Simulation summary

formula  symmetry  theory  Hill shear modulus [GPa]  E<sub>Hill</sub> [GPa]  second-order elastic constant C<sub>11</sub> [GPa]  second-order elastic constant C<sub>12</sub> [GPa]  second-order elastic constant C<sub>13</sub> [GPa]  second-order elastic constant C<sub>33</sub> [GPa]
In3Al3As2Sb4  P3m1  r2SCAN  28.08  71.73  93.96  38.82  26.33  112.1